First-principles data

- In2TeO6 (P42/mnm): r2SCAN meta-GGA n(Te 5p) per atom summed over filled states 1.2, Te 5p-band center vs. VBM (occupied states) -5.40 eV, n(O 2p) per atom summed over filled states 5.0, O 2p-band center vs. VBM (occupied states) -2.45 eV
- MgPbBaTe3 (P2_1/m): r²SCAN+rVV10 n(Ba 5p) per atom summed over filled states 6.0, Ba 5p-band center vs. VBM (occupied states) -13.17 eV, n(Pb 6s) per atom summed over filled states 2.0, Pb 6s-band center vs. VBM (occupied states) -7.04 eV, n(Pb 6p) per atom summed over filled states 1.8, n(Te 5s) per atom summed over filled states 1.8
- RbMoS2O8 (P-3): r²SCAN+U n(O 2p) per atom summed over filled states 4.9, O 2p-band center vs. VBM (occupied states) -4.07 eV
- Ba2Mg3Bi4 (Cmce): r²SCAN+rVV10 n(Ba 5p) per atom summed over filled states 6.0, barycentre of the filled part of the Ba 5p band referenced to the Fermi energy -13.61 eV, n(Bi 6s) per atom summed over filled states 1.9, barycentre of the filled part of the Bi 6s band referenced to the Fermi energy -10.37 eV, n(Bi 6p) per atom summed over filled states 4.5, barycentre of the filled part of the Bi 6p band referenced to the Fermi energy -1.89 eV
- C18H32N4O4 (P-1): r²SCAN+rVV10 n(C 2p) per atom summed over filled states 2.8, C 2p-band center vs. VBM (occupied states) -4.13 eV, n(H 1s) per atom summed over filled states 0.7, H 1s-band center vs. VBM (occupied states) -4.83 eV, n(O 2p) per atom summed over filled states 4.7, O 2p-band center vs. VBM (occupied states) -2.54 eV
- Pd3MnSb (P4/mmm): r2SCAN meta-GGA n(Mn 3d) per atom summed over filled states 5.5, barycentre of the filled part of the Mn 3d band referenced to the Fermi energy -3.29 eV, n(Pd 4d) per atom summed over filled states 9.4, barycentre of the filled part of the Pd 4d band referenced to the Fermi energy -3.13 eV, n(Sb 5s) per atom summed over filled states 1.6, barycentre of the filled part of the Sb 5s band referenced to the Fermi energy -10.23 eV
- NiMg14La (Amm2): r2SCAN meta-GGA n(La 5d) per atom summed over filled states 3.5, barycentre of the filled part of the La 5d band referenced to the Fermi energy -1.53 eV, n(La 4f) per atom summed over filled states 0.1, barycentre of the filled part of the La 4f band referenced to the Fermi energy -1.15 eV, n(Ni 3d) per atom summed over filled states 9.1, barycentre of the filled part of the Ni 3d band referenced to the Fermi energy -1.46 eV
- Pu2MgBa3O9 (P-3m1): r²SCAN+U n(O 2p) per atom summed over filled states 4.9, O 2p-band center vs. VBM (occupied states) -2.22 eV
- Sn5Cu6Y3 (Immm): r2SCAN meta-GGA n(Y 4d) per atom summed over filled states 2.2, barycentre of the filled part of the Y 4d band referenced to the Fermi energy -2.50 eV, n(Cu 3d) per atom summed over filled states 9.7, barycentre of the filled part of the Cu 3d band referenced to the Fermi energy -3.37 eV, n(Sn 5s) per atom summed over filled states 1.4, barycentre of the filled part of the Sn 5s band referenced to the Fermi energy -8.01 eV
- In2Ga9Sn (P4/mmm): r2SCAN meta-GGA n(Ga 4p) per atom summed over filled states 1.7, barycentre of the filled part of the Ga 4p band referenced to the Fermi energy -4.17 eV, n(Sn 5s) per atom summed over filled states 1.4, barycentre of the filled part of the Sn 5s band referenced to the Fermi energy -6.49 eV, n(Sn 5p) per atom summed over filled states 2.2, barycentre of the filled part of the Sn 5p band referenced to the Fermi energy -3.92 eV
- indium vanadate (InVO4) (Pnc2): r2SCAN meta-GGA n(In 5s) per atom summed over filled states 0.5, In 5s-band center vs. VBM (occupied states) -5.00 eV, n(In 5p) per atom summed over filled states 0.6, In 5p-band center vs. VBM (occupied states) -3.46 eV, n(V 3d) per atom summed over filled states 2.9, V 3d-band center vs. VBM (occupied states) -3.34 eV
- CeLaGeI2 (P3m1): r²SCAN+rVV10 n(La 5d) per atom summed over filled states 1.9, n(La 4f) per atom summed over filled states 0.2, La 4f-band center vs. VBM (occupied states) -1.44 eV, n(Ce 5d) per atom summed over filled states 1.8, n(Ce 4f) per atom summed over filled states 1.2, Ce 4f-band center vs. VBM (occupied states) -0.10 eV
- Na2MgNpSe4 (P2/m): r2SCAN meta-GGA n(Np 6d) per atom summed over filled states 2.3, n(Np 5f) per atom summed over filled states 4.0, Np 5f-band center vs. VBM (occupied states) -0.77 eV, n(Se 4p) per atom summed over filled states 4.9, Se 4p-band center vs. VBM (occupied states) -1.76 eV
- Pd6Ba5 (Cmmm): r2SCAN meta-GGA n(Ba 5p) per atom summed over filled states 6.0, barycentre of the filled part of the Ba 5p band referenced to the Fermi energy -13.65 eV, n(Pd 4d) per atom summed over filled states 9.6, barycentre of the filled part of the Pd 4d band referenced to the Fermi energy -2.39 eV
- CdSeO4·H2O (P21/c): r2SCAN meta-GGA n(O 2p) per atom summed over filled states 5.0, O 2p-band center vs. VBM (occupied states) -2.50 eV
- Ni5Te4O12Br2 (C2/c): r²SCAN+U+rVV10 n(Br 4p) per atom summed over filled states 5.6, Br 4p-band center vs. VBM (occupied states) -1.47 eV, n(O 2p) per atom summed over filled states 5.1, O 2p-band center vs. VBM (occupied states) -3.29 eV
- Bi2Sn3In7 (P2/m): r2SCAN meta-GGA n(Sn 5p) per atom summed over filled states 2.3, barycentre of the filled part of the Sn 5p band referenced to the Fermi energy -3.10 eV, n(Bi 6s) per atom summed over filled states 1.8, barycentre of the filled part of the Bi 6s band referenced to the Fermi energy -10.86 eV, n(Bi 6p) per atom summed over filled states 3.1, barycentre of the filled part of the Bi 6p band referenced to the Fermi energy -2.77 eV
- InScZnS4 (Imma): r2SCAN meta-GGA n(Zn 3d) per atom summed over filled states 10, Zn 3d-band center vs. VBM (occupied states) -6.18 eV, n(Sc 3d) per atom summed over filled states 1.5, n(In 5s) per atom summed over filled states 0.9, In 5s-band center vs. VBM (occupied states) -6.15 eV, n(In 5p) per atom summed over filled states 1.6
- HgKSb (P6_3/mmc): r²SCAN+rVV10 n(K 3p) per atom summed over filled states 6.0, barycentre of the filled part of the K 3p band referenced to the Fermi energy -14.62 eV, n(Hg 5d) per atom summed over filled states 9.9, barycentre of the filled part of the Hg 5d band referenced to the Fermi energy -7.54 eV, n(Sb 5s) per atom summed over filled states 1.8, barycentre of the filled part of the Sb 5s band referenced to the Fermi energy -9.06 eV
- Rb3IBrF (C2/m): r²SCAN+rVV10 n(Rb 4p) per atom summed over filled states 6.0, Rb 4p-band center vs. VBM (occupied states) -8.97 eV, n(I 5p) per atom summed over filled states 5.7, I 5p-band center vs. VBM (occupied states) -0.26 eV, n(Br 4p) per atom summed over filled states 5.8, Br 4p-band center vs. VBM (occupied states) -0.84 eV
- Mn2AsO6 (P321): r²SCAN+U n(O 2p) per atom summed over filled states 5.0, barycentre of the filled part of the O 2p band referenced to the Fermi energy -4.10 eV
- Gd2TcGa6 (Fm-3m): r2SCAN meta-GGA n(Gd 5d) per atom summed over filled states 2.2, barycentre of the filled part of the Gd 5d band referenced to the Fermi energy -2.79 eV, n(Gd 4f) per atom summed over filled states 7.1, barycentre of the filled part of the Gd 4f band referenced to the Fermi energy -5.58 eV, n(Tc 4d) per atom summed over filled states 6.2, barycentre of the filled part of the Tc 4d band referenced to the Fermi energy -2.28 eV
- PtBaAs2 (Cmcm): r2SCAN meta-GGA n(As 4p) per atom summed over filled states 3.8, barycentre of the filled part of the As 4p band referenced to the Fermi energy -3.33 eV
- FeRu3O6 (Cmmm): r²SCAN+U n(Fe 3d) per atom summed over filled states 6.2, barycentre of the filled part of the Fe 3d band referenced to the Fermi energy -4.23 eV, n(Ru 4d) per atom summed over filled states 6.1, barycentre of the filled part of the Ru 4d band referenced to the Fermi energy -3.12 eV, n(O 2p) per atom summed over filled states 4.9, barycentre of the filled part of the O 2p band referenced to the Fermi energy -5.19 eV